First-principles data

orthorhombic BaCaSiO₄ [Pnma, orthorhombic] by r2SCAN+U, at the ground state's structure -> estimated depth of Eu²⁺'s 5d level below the conduction band 0.25 eV
β-KSiH₃ by r2SCAN+U, at the ground state's structure -> estimated depth of Eu²⁺'s 5d level below the conduction band 0.96 eV
monoclinic SrAlF₅ [C2/c, monoclinic] by r2SCAN+U, at the ground state's structure -> estimated depth of Eu²⁺'s 5d level below the conduction band 0.26 eV
rhombohedral K₄Ca(CN₂)₃ [R3̄m, rhombohedral] by r2SCAN+U, at the ground state's structure -> estimated depth of Eu²⁺'s 5d level below the conduction band 0.15 eV
cubic perovskite RbMgF3 [Pm-3m] by r2SCAN+U, at the ground state's structure -> estimated depth of Eu²⁺'s 5d level below the conduction band 0.71 eV
Ca2PN3 [Cmce] by r2SCAN+U, at the ground state's structure -> estimated depth of Eu²⁺'s 5d level below the conduction band 0.31 eV
monticellite (CaMgSiO4) [Pnma], site: Mg by r2SCAN+U, at the ground state's structure -> estimated depth of Eu²⁺'s 5d level below the conduction band 0.69 eV